* lithium niobium chloride LiNbCl6 (R-3): SevenNet-l3i5 (machine-learned potential) ΔE_f -1.39 eV per atom
* scandium hafnium hydride ScHfH4 (R-3m): PBEsol ΔE_f -0.70 eV per atom
* La2NiSiS6 (P4/mmm): WC ΔE_f -1.27 eV per atom
* intermetallic TaW2Ti (Pmmm): PET-MAD-S 1.6 (machine-learned potential) ΔE_f -0.07 eV per atom
* sodium molybdenum oxide NaMoO3 (Pm-3m): PBEsol (remark: doubtful: it includes the strain energy of another functional's geometry) ΔE_f -2.14 eV per atom
* tantalum niobium nitride Ta5NbN3 (Cm): r2SCAN ΔE_f -1.05 eV per atom
* indium gallium aluminum phosphide In4GaAlP6 (P3m1): PBEsol ΔE_f -0.27 eV per atom
* intermetallic Mg2LiIr3In2 (P-4m2): r2SCAN+rVV10 (remark: doubtful: it includes the strain energy of another functional's geometry) ΔE_f -0.39 eV per atom
* BN (Fmm2): SevenNet-0 (machine-learned potential) (remark: doubtful: it includes the strain energy of another functional's geometry) ΔE_f -1.33 eV per atom [measured: BN (phase not stated): formation enthalpy -1.31 eV/atom (298 K)]
* tin zinc oxide Sn3ZnO4 (Fmm2): SevenNet-0+D3(BJ) (machine-learned potential) (remark: doubtful: it relaxed to a cell whose proportions differ from the given one's by over 8%) ΔE_f -1.31 eV per atom
* intermetallic LiNiGa2 (Fm-3m): SevenNet-l3i5 (machine-learned potential) ΔE_f -0.39 eV per atom
* Sr2GaSbO6 (P4/mmm): optB88-vdW ΔE_f -2.47 eV per atom
* silver indium oxide AgInO2 (R-3m): PBE ΔE_f -0.87 eV per atom
* TaLi2AsO6 (R3): PBE ΔE_f -2.09 eV per atom
* ordered Ge0.5Si0.5O2 (I-4): MACE-MPA-0+D3(BJ) (machine-learned potential) ΔE_f -2.39 eV per atom
* PbSi3C3Sn (P3m1): PET-OMat-S (machine-learned potential) (remark: doubtful: it includes the strain energy of another functional's geometry) ΔE_f 0.01 eV per atom